First-principles data

rev-vdW-DF2 predicts that solid Zn(Et)2 (molecular solid crystallizing in I41md, primitive cell containing 2 formula units) has a mean Zn-C bond length of 1.960 Å, a shortest intermolecular C-H contact of 2.86 Å, a shortest intermolecular H-H contact of 2.37 Å, a shortest intermolecular C-C contact of 3.75 Å and a shortest intermolecular Zn-C contact of 3.25 Å.